Calculated properties

Crystal  Space group  System  Functional  Remark  Result
reactant complex of the gas-phase protolysis Al(CH3CH(CH3)O)(CH3)(OH) + H2O → Al(CH3CH(CH3)O)(OH)2 + CH4  -  spin multiplicity 1  ωB97X-D3(BJ)  -  H-C distance (bond that the reaction forms) 3.04 Å; H-C Mayer bond order (bond that the reaction forms) 0.00
amorphous indium-zinc oxide (5:1 In:Zn)  -  In atom (bonded to 5 O; 3.22 Å from the defect) at interstitial H (charge -1; as H on metal; nearest metals In at 1.9 Å, In at 2.0 Å, In at 2.8 Å, Zn at 3.0 Å and In at 3.2 Å)  r2SCAN  such values missed their lab check, which had only other elements; a learned potential made the glass; usually not the lowest form at this charge; includes a lasting rearrangement of the glass  quadrupole coupling C_Q of ¹¹⁵In -269 MHz; field-gradient asymmetry η 0.55
gaseous Au(C2H4)  -  name: (ethylene)gold  binary-encounter-Bethe (BEB) theory on G0W0 levels//ωB97X-D3(BJ)  not checked against measurements  peak total electron-impact ionization cross section 13.3 Å²; electron energy at the peak of the ionization cross section 70 eV
amorphous TiSi2O6  -  reaction Si-O + NH3 → Si-NH2 + H-O of one molecule with one Si-O bond, at one 1.61 Å bond picked as typical, with the attacked Si bonded to 4 O, and the leaving O to 2 Si at an angle of 134° to the bond  r2SCAN+rVV10  this method missed its lab check on reaction energies; a learned potential made the glass; other bonds change too; the search is unsure in glasses with a metal; the attacked bond doesn't fully break; counted from a lower form of the glass  reaction energy (from the free gas and the empty glass, negative if favourable) 0.87 eV
HfH(NH)F* → HfH(NH)* + F* on Hf/N-terminated HfN(100)  -  -  r2SCAN+rVV10//rev-vdW-DF2  the same calculation in rev-vdW-DF2 missed its lab check  activation barrier from the adsorbed reactant 1.22 eV
GaN:Be,Ti (12.5 and 12.5 cat%, respectively), layered hexagonal structure with the layers fixed flat  -  fully relaxed Ga₃₆Be₆Ti₆N₄₈ supercell, one special quasi-random structure  r2SCAN  not checked against measurements  energy relative to the wurtzite phase 342.3 meV per formula unit
PtCl₂(CO)₂ on Si-terminated PtSi(011) (cell axes b < a < c) pre-covered with 17.7 Pt/nm²  -  1.58 nm² of surface per periodic cell  RPBE//rev-vdW-DF2  the same calculation in rev-vdW-DF2 missed its lab check on clean surfaces; the surface itself rearranges; an adsorbed state may be short-lived  adsorption energy (negative if bound) -1.17 eV
alpha-cristobalite SiO₂ (101) surface carrying 4.9 × 10¹⁴ single silanols/cm²  -  band of the Ru-C stretch of CH bonded to two C and Ru (one mode per cell) at the reacting site before the step O-Ru(C5H5)* + H2O → O-Ru(OH)* + CpH (earlier: RuCp2 binds at O-H and loses Cp as CpH), cell covering 1.6 square nanometres  r2SCAN+rVV10  such values missed their lab check in r2SCAN+rVV10; less sure, as it couples to atoms that were held  harmonic wavenumber 457 cm-1; harmonic wavenumber with D in place of H 431 cm-1
2×1-reconstructed Ge(001), otherwise H-terminated  -  reaction CH3* + H* → CH4(g) (recombinative desorption) at neighbouring atoms of two dimers in one row (Ge-CH3 and Ge-H), cell cross-section 2.56 nm² parallel to the surface  transition-state theory on RPBE//r2SCAN+rVV10  r2SCAN+rVV10 missed its lab check on barriers  log10 of the rate constant of crossing the barrier in s⁻¹ (300 °C) -6.2; log10 of the rate constant of crossing the barrier in s⁻¹ (400 °C) -3.3; log10 of the rate constant of crossing the barrier in s⁻¹ (500 °C) -1.2
missing O atom with F added, near the boundary of amorphous HfO₂ on amorphous InGa₃Zn₂O₈  -  z = 6.3 Å into amorphous InGa₃Zn₂O₈, with z = 0 at interface 1  r2SCAN  one site in one model; a nearby site is lower; a lower state of another sort isn't counted; a lower structure may be missing; includes a wider rearrangement of the stack; not checked against measurements  binding energy (positive if bound) relative to interstitial F 5.4 Å into the amorphous InGa3Zn2O8 (Fermi level at the VBM of amorphous InGa3Zn2O8) 3.06 eV
*CH₃CH₂I → *CH₂CH₂I + *H on C₂H₅*-precovered Ru(0001), 4.9 C₂H₅* nm⁻²  -  1.02 nm² of surface per periodic cell  harmonic transition-state theory on rev-vdW-DF2  this method missed its lab check on clean surfaces' barriers; the layer has a lower arrangement that the search missed; the barrier may be too high, as the path starts above the reactants' lowest state; the search may have missed a lower arrangement of the layer; any barrier to entering the layer is left out  log10 of the reaction probability per collision from the gas (300 °C, if the layer doesn't block it) -5.9
C  #227  complex formed by a substitutional Ge dopant and a substitutional B dopant, charge 0, spin 1/2, about C3v symmetry, nucleus: Ge with 3 C at 1.78 Å and 1 B at 1.86 Å, part of the defect, 1.86 Å from the atom with the most spin  HSE06  -  quadrupole coupling eQVzz/h of ⁷³Ge -51.3 MHz; field-gradient asymmetry η 0.00; net spin on the atom (in its Voronoi cell) 0.189 electrons; net s spin on the atom (in its PAW sphere) 0.020 electrons; net p spin on the atom (in its PAW sphere) 0.210 electrons; net d spin on the atom (in its PAW sphere) 0.013 electrons